r2SCAN gives Ca₃NiIn₃Ge₂ (No. 189) an energy of formation of -0.57 eV/atom.
r2SCAN gives IrCu8 (I4/mmm) an energy of formation of 0.04 eV/atom.
PET-OMat-S (machine-learned potential) predicts that Fe2Si3Ge5As3P5 (P1) has an energy of formation of -0.13 eV/atom.
PBEsol predicts that W₆PdIr (No. 200) has an energy of formation of 0.08 eV/atom.